Computed values

r2SCAN+rVV10 gives lead-doped HfO2 in the polar Pca2_1 phase, Pb on 6.25% of cation sites with compensating V_O on 3.12% of O sites (relaxed lattice parameters and positions (zero stress), one Hf30Pb2O62 SQS, no configurational averaging) an average transverse effective charge Z*_T of Pb of 3.36 e, an average transverse effective charge Z*_T of Hf of 5.21 e and an average transverse effective charge Z*_T of O of -2.63 e.